r2SCAN meta-GGA gives Pd6PtCu5 [Cmmm, #65] a field gradient Vzz (Pt) of 5.50 ×10²¹ V/m² and a field gradient's asymmetry (Pt) of 0.45.

r2SCAN meta-GGA predicts that Mg8Pt2Ag [C2/m] has a field gradient Vzz (Pt) of -7.05 ×10²¹ V/m² and a field gradient's asymmetry (Pt) of 0.29.

r2SCAN meta-GGA predicts that Y2PtSn [P21/m] has a field gradient Vzz (Pt) of 35.0 ×10²¹ V/m² and a field gradient's asymmetry (Pt) of 0.20.

r2SCAN meta-GGA predicts that NaHg2O2Br [P6222] has a field gradient Vzz (Hg) of -62.3 ×10²¹ V/m² and a field gradient's asymmetry (Hg) of 0.03.

r2SCAN meta-GGA predicts that Cr2NiIr2 [C2/m, #12] has a field gradient Vzz (Ir) of -3.92 ×10²¹ V/m², a field gradient's asymmetry (Ir) of 0.82, a quadrupole coupling size (Ir) of 77.3 MHz and a highest NQR line (Ir) of 42.8 MHz.

r2SCAN meta-GGA predicts that TiPt2 [Cmcm] has a field gradient Vzz (Pt) of -16.5 ×10²¹ V/m² and a field gradient's asymmetry (Pt) of 0.14.

r2SCAN meta-GGA predicts that CeIr3Si2 [P6/mmm, #191] has a field gradient Vzz (Ir) of 9.92 ×10²¹ V/m², a field gradient's asymmetry (Ir) of 0.56, a quadrupole coupling size (Ir) of 196 MHz and a highest NQR line (Ir) of 103 MHz.

r2SCAN meta-GGA gives LiTlHgF6 [P-31c, #163] a field gradient Vzz (Hg) of 1.27 ×10²¹ V/m², a field gradient's asymmetry (Hg) of 0.00, a quadrupole coupling size (Hg) of 11.9 MHz and a highest NQR line (Hg) of 5.96 MHz.

r2SCAN meta-GGA gives Y4IrSn3 [Pmm2, #25] a field gradient Vzz (Ir) of 13.3 ×10²¹ V/m², a field gradient's asymmetry (Ir) of 0.36, a quadrupole coupling size (Ir) of 263 MHz and a highest NQR line (Ir) of 134 MHz.

r2SCAN meta-GGA predicts that MgPtIn5 [P4/mmm, #123] has a field gradient Vzz (Pt) of 4.38 ×10²¹ V/m² and a field gradient's asymmetry (Pt) of 0.00.

r2SCAN+rVV10 predicts that Y2AgAuSe4 [P-6m2] has a field gradient Vzz (Au) of -41.1 ×10²¹ V/m² and a field gradient's asymmetry (Au) of 0.00.

r2SCAN meta-GGA gives FeRh4Pt [P4/mmm] a field gradient Vzz (Pt) of 1.76 ×10²¹ V/m² and a field gradient's asymmetry (Pt) of 0.00.

r2SCAN meta-GGA gives Sr7Ag2Au2 [Imm2, #44] a field gradient Vzz (Au) of 9.71 ×10²¹ V/m², a field gradient's asymmetry (Au) of 0.52, a quadrupole coupling size (Au) of 128 MHz and a highest NQR line (Au) of 67.0 MHz.

r2SCAN meta-GGA predicts that Sr2AuGa3Sn4 [P-4m2, #115] has a field gradient Vzz (Au) of -7.44 ×10²¹ V/m² and a field gradient's asymmetry (Au) of 0.00.

r2SCAN meta-GGA predicts that Mg2PdAgAu4 [P4/mmm] has a field gradient Vzz (Au) of 6.71 ×10²¹ V/m², a field gradient's asymmetry (Au) of 0.94, a quadrupole coupling size (Au) of 88.8 MHz and a highest NQR line (Au) of 50.5 MHz.

r2SCAN meta-GGA predicts that Sc3Ir2PdAl3 [P-62m] has a field gradient Vzz (Ir) of 26.4 ×10²¹ V/m² and a field gradient's asymmetry (Ir) of 0.00.

r2SCAN meta-GGA predicts that RhPtSb2 [P-3m1] has a field gradient Vzz (Rh) of -1.65 ×10²¹ V/m², a field gradient Vzz (Pt) of -11.3 ×10²¹ V/m² and a field gradient's asymmetry (Pt) of 0.00.

r2SCAN+U+rVV10 gives Na2CuHgCl6 [P1, #1] a field gradient Vzz (Hg) of -39.7 ×10²¹ V/m² and a field gradient's asymmetry (Hg) of 0.07.

r2SCAN meta-GGA gives PtAu [Cmmm, #65] a field gradient Vzz (Pt) of -7.58 ×10²¹ V/m², a field gradient's asymmetry (Pt) of 0.07, a field gradient Vzz (Au) of 3.82 ×10²¹ V/m², a field gradient's asymmetry (Au) of 0.45, a quadrupole coupling size (Au) of 50.6 MHz and a highest NQR line (Au) of 26.1 MHz.

r2SCAN meta-GGA predicts that RbAcHgO3 [P21/m, #11] has a field gradient Vzz (Hg) of -77.6 ×10²¹ V/m² and a field gradient's asymmetry (Hg) of 0.00.

r2SCAN meta-GGA predicts that Sr2CaGa2 [P4/mbm, #127] has a field gradient Vzz (Sr) of 5.73 ×10²¹ V/m², a field gradient's asymmetry (Sr) of 0.05, a quadrupole coupling size (Sr) of 42.2 MHz and a highest NQR line (Sr) of 7.04 MHz.

r2SCAN meta-GGA gives Hf2RuIr [Cmcm, #63] a field gradient Vzz (Ir) of 18.3 ×10²¹ V/m² and a field gradient's asymmetry (Ir) of 0.41.

r2SCAN meta-GGA gives ZrIrPdZn [I-4m2] a field gradient Vzz (Ir) of 2.89 ×10²¹ V/m² and a field gradient's asymmetry (Ir) of 0.00.

r2SCAN meta-GGA predicts that Sr2Cu3Au [Fmmm, #69] has a field gradient Vzz (Au) of 23.5 ×10²¹ V/m², a field gradient's asymmetry (Au) of 0.01, a quadrupole coupling size (Au) of 310 MHz and a highest NQR line (Au) of 155 MHz.

r2SCAN meta-GGA predicts that Zr3Au2Ga4 [C2/m, #12] has a field gradient Vzz (Au) of 13.6 ×10²¹ V/m², a field gradient's asymmetry (Au) of 0.04, a quadrupole coupling size (Au) of 179 MHz and a highest NQR line (Au) of 89.6 MHz.

r2SCAN meta-GGA gives MgZrHg2 [P4/mmm, #123] a field gradient Vzz (Hg) of -6.37 ×10²¹ V/m².

r2SCAN meta-GGA gives BaInIrO6 [P312, #149] a field gradient Vzz (Ir) of 13.8 ×10²¹ V/m², a field gradient's asymmetry (Ir) of 0.83, a quadrupole coupling size (Ir) of 272 MHz and a highest NQR line (Ir) of 151 MHz.

r2SCAN meta-GGA predicts that Hf4Pd15Au [P4/mmm, #123] has a field gradient Vzz (Au) of 3.18 ×10²¹ V/m², a field gradient's asymmetry (Au) of 0.00, a quadrupole coupling size (Au) of 42.1 MHz and a highest NQR line (Au) of 21.1 MHz.

r2SCAN+rVV10 gives Hg3ZrS2Cl6 [P-3m1, #164] a field gradient Vzz (Hg) of -57.3 ×10²¹ V/m², a field gradient's asymmetry (Hg) of 0.16, a quadrupole coupling size (Hg) of 536 MHz and a highest NQR line (Hg) of 269 MHz.

r2SCAN meta-GGA predicts that AuGaSi [C2/m, #12] has a field gradient Vzz (Au) of 20.6 ×10²¹ V/m², a field gradient's asymmetry (Au) of 0.84, a quadrupole coupling size (Au) of 273 MHz and a highest NQR line (Au) of 152 MHz.

r2SCAN meta-GGA predicts that BaIrIn [P21/c] has a field gradient Vzz (Ir) of 24.2 ×10²¹ V/m² and a field gradient's asymmetry (Ir) of 0.61.

r2SCAN meta-GGA predicts that PaPt2Zn [R-3m] has a field gradient Vzz (Pt) of 11.5 ×10²¹ V/m² and a field gradient's asymmetry (Pt) of 0.00.